AuAg2 [Immm, No. 71], (100)-oriented surface, 10.0 Å film by r2SCAN+SOC (remark: doubtful) => density of states within about 0.2 eV of the Fermi level 0.224 states/eV per atom
Ti2NbGe6, film with its surfaces parallel to the (001) planes, about 14 Å thick ({0001} on the underlying hexagonal axes), with Zr for the outermost Ti by HSE06 hybrid DFT => density of states within about 0.2 eV of the Fermi level 0.393 states/eV per atom
CaCuBi [P4/nmm], (001) surface, 13.8 Å film by DFT (PBEsol) (remark: doubtful) => density of states within about 0.2 eV of the Fermi level 0.169 states/eV per atom
LaIrGe2, film with its surfaces parallel to the (001) planes, about 9 Å thick, with Pt for the outermost Ir by optB86b-vdW => density of states within about 0.2 eV of the Fermi level 0.472 states/eV per atom
NbPt4Pd2, film with its surfaces parallel to the (110) planes, about 11 Å thick (on the ordered crystal's own axes) by DFT-LDA => density of states within about 0.2 eV of the Fermi level 0.722 states/eV per atom
TaNi2Te3 [P2_1/m, No. 11], two-dimensional (2D) nanosheet, 2 layers by r2SCAN+D3(BJ) => density of states within about 0.2 eV of the Fermi level 0.423 states/eV per atom
Sc3Te2Se2 [C2/m, No. 12], (110)-oriented surface, 11.1 Å film by HSE06 hybrid DFT => density of states within about 0.2 eV of the Fermi level 0.226 states/eV per atom
VWMoGe6 [Fmm2], (100) surface, 4.6 Å film by DFT (PBEsol) => density of states within about 0.2 eV of the Fermi level 0.695 states/eV per atom
TaW5Mo4 [P4/mmm, No. 123] by DFT (PBEsol) (remark: doubtful) => density of states within about 0.2 eV of the Fermi level 0.565 states/eV per atom
Sc5PdNi4 [P4/mmm, No. 123], (110)-oriented surface, 8.9 Å film by HSE06 hybrid DFT => density of states within about 0.2 eV of the Fermi level 0.489 states/eV per atom
Y6AlSb2 [P-62m, No. 189], (10-10)-oriented surface, 21.2 Å film by DFT (PBEsol) => density of states within about 0.2 eV of the Fermi level 1.489 states/eV per atom
YAlSi2 [P-3m1, No. 164], (10-11)-oriented surface, 13.5 Å film by vdW-DF2 (remark: doubtful) => density of states within about 0.2 eV of the Fermi level 0.439 states/eV per atom